compound  symmetry  theory  result
Cu3NiS16Ti8  R3m, rhombohedral  DFT-r2SCAN  enthalpy of formation -1.4 eV/atom
silicon (Si)  C2/m, monoclinic  DFT-r2SCAN  energy spacing of the two uppermost valence bands 0.32 eV
Ga3PtY3  C2/m, monoclinic  DFT-r2SCAN  Ga 4p PDOS per atom integrated over occupied states 2.4; centre of gravity of the occupied Ga 4p states with respect to the Fermi energy -2.10 eV
BaCa3Pt  Pm-3m, cubic  DFT-r2SCAN  number of electrons per f.u. not assigned to any atom 0.03